DFT results

r²SCAN+rVV10 run on α-In2Se3-prototype Al2Te3 bilayer (top layer fourfold side down, bottom layer fourfold side up) sliding from AcBbA BcCaB to AcBbA CaAbC, bottom-up stacking notation, uppercase anions (remark: this method missed its lab check) finished: width of a shear domain wall (Frenkel-Kontorova model) = 4.55 nm
r²SCAN+rVV10 run on bilayer of MoSSe (S-Mo-Se from the bottom) on MoSSe (Se-Mo-S from the bottom) sliding from AbA BcB to AbA CaC stacking, +4% in-plane biaxial strain, sites labeled bottom to top, uppercase for anions and lowercase for cations (remark: this method missed its lab check) finished: width of a shear domain wall (Frenkel-Kontorova model) = 3.44 nm
r²SCAN+rVV10 run on bilayer In2S3 in the α-In2Se3 structure, fourfold sides pointing away from the interface, on the sliding path from AbBcA BaCcB to AbBcA CbAaC stacking, -2% in-plane biaxial strain, sites labeled bottom to top, uppercase for anions and lowercase for cations (remark: this method missed its lab check; a layer's own planes slip at some shifts, so it may keep its form only by symmetry) finished: width of a shear domain wall (Frenkel-Kontorova model) = 3.72 nm